We ran r2SCAN on Ca2RuBiO6 (Fm-3m) and found that its formation energy is -1.8 eV/atom.
When La3LuBiSb3 (Amm2, orthorhombic) (-0.75% biaxial strain in the (001) plane) is calculated with r2SCAN, the density of states within about 0.2 eV of the Fermi level is 0.094 states/eV per atom, the energy relative to the unstrained cell is 1.445 meV/atom and the mean in-plane stress, positive in tension is -0.841 GPa.
When lithium orthoniobate (P2/c, monoclinic) is calculated with HSE06 (remark: doubtful), the hole mass (harmonic mean over directions) is 1.755 m_e.
We ran HSE06 on Y2AuCu (Pmc21, orthorhombic) and found that its volume is 23 Å³/atom.
When Hf4InC2Sb (P-6m2, hexagonal) (at 7.5 GPa) is calculated with PBEsol, the volume is 16 Å³/atom.
We ran TM on Zr2Mn3Ga (R-3m, rhombohedral) (at 5 GPa) and found that its theoretical band gap is 0.0 eV.
We ran PBEsol on Cr2AlN (P63/mmc, hexagonal) and found that its bulk modulus is 189 GPa.
We ran PET-MAD-S 1.6 (machine-learned potential) on Hg2AgSb (Amm2) (remark: doubtful) and found that its volume is 29 Å³/atom.
When Y3TlC (Pm-3m, cubic) (on the lattice of Sc3TlC) is calculated with PET-OMat-S (machine-learned potential), the bulk modulus is 168 GPa.
We ran HSE06 on Pt3Mn4 (R3, rhombohedral) (at 20 GPa) (remark: not the ground state) and found that its density of states within about 0.2 eV of the Fermi level is 0.388 states/eV per atom, its spin polarisation near the Fermi level is -36.95 % and its largest spin moment on one atom is 4.177 μB.
We ran r2SCAN on Nb10Cr (C2/m) and found that its density of states within about 0.4 eV of the Fermi level is 1.259 states/eV per atom.
We ran PBEsol on Pd2AsTe3 (P-3m1, trigonal) and found that its volume is 22 Å³/atom.